PBE0-D3(BJ) run on gas-phase reaction SiMe2(OH)2 → SiMe2(OH) + OH finished: Si-O distance to the leaving ligand in the reactant = 1.653 Å, total Wiberg-Mayer bond order to the leaving ligand = 0.78, relaxed force constant of the bond that breaks = 448 N/m, Bader charge on the leaving ligand in the reactant = -0.83 e, electronic dissociation energy to unrelaxed fragments = 550 kJ/mol
PBE0-D3(BJ) run on the gas-phase reaction Si(NEtMe)(OMe)3 → Si(NEtMe)(OMe)2 + OMe finished: Si-O distance to the leaving ligand in the reactant = 1.637 Å, total Wiberg-Mayer bond order to the leaving ligand = 0.75, relaxed force constant of the bond that breaks = 466 N/m, Bader charge on the leaving ligand in the reactant = -0.83 e, electronic dissociation energy to unrelaxed fragments = 510 kJ/mol
PBE0-D3(BJ) run on gas-phase reaction SiCl2(OMe2) → SiCl2 + Me2O finished: Si-O distance to the leaving ligand in the reactant = 2.028 Å, total Wiberg-Mayer bond order to the leaving ligand = 0.40, relaxed force constant of the bond that breaks = 59 N/m, Bader charge on the leaving ligand in the reactant = 0.00 e, electronic dissociation energy to unrelaxed fragments = 82 kJ/mol
PBE0-D3(BJ) run on the gas-phase reaction Si(OMe)3(OiPr) → Si(OMe)3 + OiPr finished: Si-O distance to the leaving ligand in the reactant = 1.622 Å, total Wiberg-Mayer bond order to the leaving ligand = 0.78, relaxed force constant of the bond that breaks = 501 N/m, Bader charge on the leaving ligand in the reactant = -0.81 e, electronic dissociation energy to unrelaxed fragments = 522 kJ/mol
PBE0-D3(BJ) run on gas-phase reaction SiCl3(OiPr) → SiCl3 + OiPr finished: Si-O distance to the leaving ligand in the reactant = 1.604 Å, total Wiberg-Mayer bond order to the leaving ligand = 0.81, relaxed force constant of the bond that breaks = 538 N/m, Bader charge on the leaving ligand in the reactant = -0.79 e, electronic dissociation energy to unrelaxed fragments = 490 kJ/mol
PBE0-D3(BJ) run on gas-phase reaction SiI(OMe)3 → SiI(OMe)2 + OMe finished: Si-O distance to the leaving ligand in the reactant = 1.614 Å, total Wiberg-Mayer bond order to the leaving ligand = 0.80, relaxed force constant of the bond that breaks = 511 N/m, Bader charge on the leaving ligand in the reactant = -0.81 e, electronic dissociation energy to unrelaxed fragments = 492 kJ/mol